Calculated properties

HSE gives a N-on-B antisite adjacent to a Mg-on-B substitution (NB–MgB) in hexagonal boron nitride (q = +2, S = 1/2, approximately C1 symmetry, experimental lattice) a total boron spin population of 0.02 electrons, a total magnesium spin population of 0.00 electrons and a total nitrogen spin population of 0.98 electrons.